We ran vdW-DF-cx on Mg2Cd3ZnO6 [P2/m] (remark: doubtful: the gap is so narrow that the bands may be inverted) and found that its hole mass (harmonic mean over directions) is 0.782 m_e. When CuBSSe [Cc, #9] (biaxially strained by +0.8% in the (100) plane) is calculated with PBEsol, the volume is 15.3 Å³/atom. We ran MACE-MPA-0 (machine-learned potential) on CdSn2Pb3Te6 [C2/m, #12] (at a pressure of 1.5 GPa) and found that its volume is 32.2 Å³/atom. We ran r²SCAN on RbCs2AsF6 [Fm-3m, #225] (biaxially strained by +2.4% in the (110) plane) and found that its volume is 21.4 Å³/atom. We ran PBEsol on Al4PdSc5 [P4/mmm, #123] (at the lattice parameters of Sc5PdGa4) (remark: doubtful) and found that its density of states within about 0.2 eV of the Fermi level is 0.395 states/eV per atom. We ran PBEsol on GaMn3 [Pm-3m, #221] and found that its energy of formation is 0.02 eV/atom. When IrMnHf [Imma, #74] is calculated with r²SCAN (remark: doubtful: it includes the strain energy of another functional's geometry), the energy of formation is -0.72 eV/atom. We ran LMBJ on C6N4 [P21/c, #14] (at a pressure of 4 GPa) and found that its calculated smallest direct gap is 2.191 eV. We ran PBEsol on AuPt4CrP [P4/mmm, #123] (at the lattice parameters of CrPt4CoP) and found that its bulk modulus is 326 GPa. When Pd4Sr2As3 [I-4m2, #119] (+1% biaxial strain in (001), no Poisson relaxation) is calculated with r²SCAN, the mean distance to the nearest neighbour is 2.672 Å, the shortest distance from Sr to its first shell of neighbours is 3.272 Å and the longest distance from Sr to its first shell of neighbours is 3.500 Å. We ran r²SCAN on Bi2NiCoIn2 [R3m, #160] (at the lattice parameters of In2CoNiSb2) and found that its density of states within about 0.2 eV of the Fermi level is 0.364 states/eV per atom. We ran PBEsol on Sr2Ni3O8 [C2/m] and found that its calculated smallest direct gap is 0.526 eV.